tetragonal K3Zn2MnF9 [P4/mmm, #123]
functional: r²SCAN+U
average electron effective mass: 0.55 mₑ

Na2P3 [Fmmm]
functional: DFT (r2SCAN)
electron effective mass me* along the c direction: 0.36 mₑ
effective mass of electrons along the crystallographic a axis: 0.62 mₑ
electron effective mass along the b axis: 1.3 mₑ

monoclinic Li2GeV2SiO10 [Pm, #6]
functional: r²SCAN shifted to the HSE06 gap
refractive index at 589 nm for light polarized at 14° to a: 1.93
real part of the refractive index for E ∥ b at 589 nm: 2.01
index of refraction at 589 nm for light polarized 18° from the c-axis: 2.04

monoclinic Mn6O7F5 [Cm, #8]
functional: r²SCAN+U shifted to the HSE06 gap
refractive index in the long-wavelength limit: 2.10
ε∞: 4.40
refractive index at a wavelength of 589 nm: 2.20
long-wavelength Δn: 0.389
birefringence at a wavelength of 589 nm: 0.411
Abbe's number: 12

La2MgPt3Si4 [P-4m2]
functional: DFT (r2SCAN)
B0: 130 GPa

InV3O9 [C2/c]
functional: r²SCAN + SOC
VB spin splitting: 0.00 meV
valence-band spin-splitting strength αv: 0.00 eV Å
magnitude of the conduction-band spin splitting: 0.00 meV
conduction band spin splitting parameter αc: 0.00 eV Å

La2CeCuS5 [Cmc21]
functional: DFT (r2SCAN)
shortest Cu–S distance: 2.28 Å
shortest Ce–S distance: 2.77 Å
shortest La–S distance: 2.94 Å

Na5Ti2F13 [C2/m]
functional: DFT (r2SCAN)
electron effective mass along the b axis: 11 mₑ
electron effective mass perpendicular to the ab plane: 11 mₑ
effective mass of electrons along the crystallographic a axis: 37 mₑ